Calculated properties

* SrPtZn11 [C2/m]: DFT-r2SCAN ε2^inter(0.5 eV) 134, ε2^inter(0.75 eV) 77, ε2^inter(1 eV) 47, ε2^inter(1.25 eV) 34, ε2^inter(1.5 eV) 27, ε2^inter(2 eV) 20
* CrFeP2 [Pmc2_1]: DFT-r2SCAN mean Bader basin volume V_Bader of Cr 9.2 Å³, mean Bader basin volume V_Bader of Fe 9.6 Å³, mean Bader basin volume V_Bader of P 14.6 Å³
* LaYbS3 [Pnma]: DFT-r2SCAN occupation n_5d per La atom 1.6, occupation n_4f per La atom 0.2, occupied La 4f band center relative to the valence band maximum -1.36 eV, occupation n_5d per Yb atom 2.0, occupation n_4f per Yb atom 13.2, occupied Yb 4f band center relative to the valence band maximum -1.70 eV
* PbBiInCl6 [P-31c]: r2SCAN+rVV10 energy above the ground-state hull 110 meV atom⁻¹, cohesive energy Ec 3.01 eV atom⁻¹, calculated density 4.17 g/cm^3, formation energy per atom including spin-orbit coupling -1.124 eV atom⁻¹
* Sr2AuAl [P2_1/m]: DFT-r2SCAN shortest Au–Al distance 2.55 Å, shortest Sr–Al distance 3.32 Å
* Hf4RhAg [P4/mmm]: DFT-r2SCAN Drude plasma frequency 3.79 eV, √⟨v_F²⟩ 4.68 ×10⁵ m/s, product of resistivity and mean free path 16.5 ×10⁻¹⁶ Ω m², smallest principal plasma frequency 2.36 eV, largest principal value of ωp 4.34 eV, ρ0λ along the best axis 12.6 ×10⁻¹⁶ Ω m²
* Li4ScCrO6 [C2]: r2SCAN+U calculated band gap 0.72 eV
* CeNiSb2 [P2_1/m]: DFT-r2SCAN magnetization M 0.01 μB/atom